Calculated properties

Q: What does PET-OMat-S (machine-learned potential) give for the (010) Al$_6$Ni$_5$Pt surface (space group Cmmm) (6.2 Å film)?
A: The γ$_{surf}$ is 1.53 J/m2.

Task: estimate the r²SCAN result for the (100) GaZn$_2$Hf$_2$ surface (space group P4/mbm) (9.6 Å film).
Answer: γ$_{surf}$ 1.83 J/m2